Within r2SCAN with HSE06 band edges, substitutional aluminum on the tin site in SrSnSi₃O₉ [P6̄c2] (remark: further charges may be stable) is found to have a 0–0 transition energy for electron capture starting from charge state 0 of 3.84 eV, a lattice reorganization energy λ (e⁻ capture, initial q = 0) of 1.43 eV, an average phonon energy for electron capture in charge state 0 of 80 meV, a HR factor S, lower limit (e⁻ capture, charge state 0) of 17.8, a classical electron capture barrier ΔEb (initial charge 0) of 1.01 eV and a vertical emission energy for radiative electron capture by the 0 state of 2.40 eV.
Within r2SCAN with HSE06 band edges, Nb on Mg's site in Mg2NbN3 [C2/c] (remark: further charges may be stable) is found to have a zero-phonon line for hole capture in charge state +2 of 1.47 eV, a lattice reorganization energy λ (h⁺ capture, initial q = +2) of 0.42 eV, a mean phonon energy ħω for hole capture at q = +2 of 73 meV, a HR factor S, lower limit (h⁺ capture, charge state +2) of 5.7, a ΔEb (classical, nonradiative hole capture, q = +2) of 0.67 eV and a PL band maximum ħω_max for radiative capture of a VBM hole in charge state +2 of 1.06 eV.